DFT-r2SCAN gives RbLi3BeO3 (Aem2) a V/N of 10.8 Å³/atom.
DFT-PBE gives La3IrSi (No. 26) a V/N of 27.2 Å³/atom.
r2SCAN+rVV10 predicts that SnBrCl (No. 148) has a V/N of 39.0 Å³/atom.
r2SCAN+U+rVV10 predicts that LiTi2Cl6 (No. 5) has a V/N of 21.9 Å³/atom.